calcium iridate [P6<sub>3</sub>22], Sb dopant on an Ir site (Sb<sub>Ir</sub>), site fraction 1/6 by AM05 (remark: doubtful: it includes the strain energy of another functional's geometry) => substitution energy -2.00 eV
Pt<sub>3</sub>Li<sub>4</sub>Si [R32], Sn dopant on a Si site (Sn<sub>Si</sub>), site fraction 1/4 by r2SCAN meta-GGA => substitution energy 1.47 eV
copper cobalt tin selenide [I-42m], Ge dopant on a Sn site (Ge<sub>Sn</sub>), site fraction 1/4 by r2SCAN+rVV10 => substitution energy 0.36 eV
ZrV2B2 [I4/mmm], Nb substituting for V, 1 in 10 by r2SCAN meta-GGA => substitution energy 0.68 eV
Sn<sub>5</sub>Ge<sub>7</sub> [P3], B dopant on a Ge site (B<sub>Ge</sub>) (next to 4 Sn), site fraction 1/21 by vdW-DF2 (remark: doubtful: it includes the strain energy of another functional's geometry) => substitution energy 1.04 eV
Al<sub>3</sub>Ga<sub>2</sub>In<sub>2</sub>Sb<sub>7</sub> [P1], Si dopant on a Sb site (Si<sub>Sb</sub>) (site 3 of 7), site fraction 1/14 by DFT (PBEsol) => substitution energy 0.85 eV
Rb2CaZnF6 [Fm-3m], O substituting for F, 1 in 24 by HSE06 hybrid DFT (remark: doubtful: it includes the strain energy of another functional's geometry) => substitution energy 4.06 eV
Zr<sub>3</sub>Y<sub>4</sub>O<sub>12</sub> [P-1], vanadium dopant on a Zr site (site 2 of 2), site fraction 1/6 by DFT (PBEsol) => substitution energy 4.10 eV
3R graphite (carbon), P substitutional (P<sub>C</sub>), site fraction 1/50 by r2SCAN meta-GGA (remark: doubtful: it includes the strain energy of another functional's geometry) => substitution energy 3.38 eV
AgPt<sub>2</sub> [I4/mmm], Au dopant on a Pt site (Au<sub>Pt</sub>), site fraction 1/18 by r2SCAN meta-GGA => substitution energy -0.05 eV
Ir<sub>5</sub>Ca<sub>2</sub>B<sub>4</sub> [Fmmm], Au dopant on an Ir site (Au<sub>Ir</sub>) (site 3 of 3), site fraction 1/15 by DFT (PBEsol) => substitution energy 1.50 eV
Pt<sub>5</sub>MgAs [P4/mmm], Sb dopant on an As site (Sb<sub>As</sub>), site fraction 1/4 by vdW-DF (remark: doubtful: it includes the strain energy of another functional's geometry) => substitution energy 0.21 eV
Ag2KRb3P2 [Pm, monoclinic], Hg_Ag defect, 1 out of 8 by r2SCAN+rVV10 => substitution energy 0.78 eV
RhInF<sub>6</sub> [R-3], Ir dopant on a Rh site (Ir<sub>Rh</sub>), site fraction 1/4 by DFT (PBEsol) => substitution energy 1.03 eV
Pt<sub>3</sub>RhLa<sub>2</sub>Si<sub>4</sub> [C222], Sc dopant on a La site (Sc<sub>La</sub>), site fraction 1/6 by MACE-MPA-0 (machine-learned potential) => substitution energy 0.86 eV
cubic palladium diselenide, vanadium dopant on a Pd site, site fraction 1/8 by rev-vdW-DF2 (remark: doubtful: it includes the strain energy of another functional's geometry) => substitution energy -0.92 eV
Al<sub>5</sub>Co<sub>6</sub>Fe [C2/m], Hg dopant on an Al site (Hg<sub>Al</sub>) (site 3 of 3), site fraction 1/15 by HSE06 hybrid DFT (remark: doubtful: it includes the strain energy of another functional's geometry) => substitution energy 2.50 eV
VTa<sub>7</sub>C<sub>8</sub> [P-1], Si dopant on a C site (Si<sub>C</sub>) (site 4 of 4), site fraction 1/16 by PET-MAD-S 1.6 (machine-learned potential) => substitution energy 2.56 eV
tantalum tetratelluride [C2/c], Ir dopant on a Ta site (Ir<sub>Ta</sub>), site fraction 1/6 by HSE06 hybrid DFT (remark: doubtful: it includes the strain energy of another functional's geometry) => substitution energy 2.36 eV
SnZn<sub>2</sub>Pt<sub>9</sub> [P4/mmm], Cu dopant on a Pt site (Cu<sub>Pt</sub>) (site 1 of 4), site fraction 1/18 by r2SCAN meta-GGA => substitution energy 0.06 eV
tolovkite (IrSbS) [P213], F substituting for S, 1 in 8 by r2SCAN meta-GGA => substitution energy 0.12 eV
SnHgAg<sub>2</sub>STe<sub>3</sub> [Cm], Ge dopant on a Sn site (Ge<sub>Sn</sub>), site fraction 1/4 by DFT (PBEsol) => substitution energy 0.33 eV
SnPb<sub>4</sub>S<sub>3</sub>Se<sub>2</sub> [Cm], Bi dopant on a Se site (Bi<sub>Se</sub>) (next to 6 Pb), site fraction 1/6 by r2SCAN+SOC (remark: doubtful: it includes the strain energy of another functional's geometry) => substitution energy 2.13 eV
Nb<sub>4</sub>Ta<sub>4</sub>AsP<sub>7</sub> [Cm], Hf dopant on a Ta site (Hf<sub>Ta</sub>) (site 2 of 4), site fraction 1/8 by r2SCAN meta-GGA => substitution energy -0.35 eV
Sn<sub>3</sub>Au<sub>8</sub>Ba<sub>3</sub> [P-1], As dopant on a Sn site (As<sub>Sn</sub>) (5-fold site), site fraction 1/6 by DFT (PBEsol) => substitution energy 0.31 eV
Cu<sub>3</sub>Ag<sub>5</sub> [Pmm2], Au dopant on an Ag site (Au<sub>Ag</sub>) (next to 7 Ag and 6 Cu), site fraction 1/20 by DFT (PBEsol) => substitution energy -0.32 eV
calcium sulfate [I4<sub>1</sub>/a], Ag dopant on a Ca site (Ag<sub>Ca</sub>), site fraction 1/8 by PET-OMat-S+D3(BJ) (machine-learned potential) => substitution energy 8.04 eV
Ga<sub>6</sub>In<sub>2</sub>As<sub>5</sub>Sb<sub>3</sub> [P3m1], Ge dopant on a Sb site (Ge<sub>Sb</sub>) (next to 1 Ga and 3 In), site fraction 1/9 by SG4 (remark: doubtful: it includes the strain energy of another functional's geometry) => substitution energy -0.08 eV
α′-InAg<sub>3</sub>, Ti dopant on an In site (Ti<sub>In</sub>), site fraction 1/8 by vdW-DF3-opt2 (remark: doubtful: it includes the strain energy of another functional's geometry) => substitution energy 0.56 eV
PbPd<sub>2</sub>La<sub>2</sub> [P4/mbm], Au dopant on a Pd site (Au<sub>Pd</sub>), site fraction 1/12 by r2SCAN meta-GGA => substitution energy -0.02 eV
L12 Pt<sub>3</sub>Ti, Y dopant on a Ti site (Y<sub>Ti</sub>), site fraction 1/8 by r2SCAN+SOC (remark: doubtful) => substitution energy -0.67 eV
β-calcium tetraborate, Sb dopant on a Ca site (Sb<sub>Ca</sub>), site fraction 1/4 by DFT (PBEsol) => substitution energy 7.40 eV